Simulation summary

crystal, space group, system, method, remark, result
Li3PSe4 (lithium tetraselenophosphate), "Pmn21, #31", -, PET-MAD-S 1.6 (machine-learned potential), -, E_f -0.90 eV atom⁻¹
MgIrZn, Amm2, -, r2SCAN, -, E_f -0.35 eV atom⁻¹
Be4SO7, "F-43m, #216", -, r2SCAN, -, "lowest zone-centre optic mode frequency (negative when imaginary) 190.6 1/cm; κl,avg (300 K) 45.51 W/(m·K); average κL at 300 K (isotopically pure) 45.66 W/(m·K)"
CaCuSn, "P4/nmm, #129", -, PBEsol, -, lowest zone-centre optic mode frequency (negative when imaginary) 43.08 1/cm
YCuSi, P4/nmm, -, PBEsol, -, "ab-plane ρ × λ 18.84 10⁻¹⁶ Ω m²; ρλ figure of merit for c-axis transport 38.20 10⁻¹⁶ Ω m²; Poisson's ratio (Voigt–Reuss–Hill average) 0.247; speed of sound (longitudinal, polycrystalline) 5.771 km s⁻¹; shear sound speed (polycrystalline) 3.347 km s⁻¹; Debye temperature derived from elastic moduli 423.2 K"
MgZn2Al3, "P2/m, #10", -, PET-OMAD-S (machine-learned potential), -, average volume per atom 16.3 Å3/atom
AuBiO2, "C2/m, #12", -, MACE-MPA-0 (machine-learned potential), -, lowest zone-centre optic mode frequency (negative when imaginary) 41.74 1/cm
SiSn, "Pmma, #51", under 4 GPa pressure, GFN1-xTB (tight binding), -, average volume per atom 25.6 Å3/atom
Ti2MoAl3, "P2/m, #10", -, N12, -, average volume per atom 15.5 Å3/atom
InGaAl2Sb4, "P-42m, #111", -, r2SCAN, doubtful, static dielectric constant 14.0
MoAs2 (molybdenum diarsenide), "C2/m, #12", initialized in the C2 phase, PBEsol, -, E_f -0.31 eV atom⁻¹
Li2CdGeSe2Te2, "C2, #5", -, HSE06, -, calculated VBM–CBM gap 1.96 eV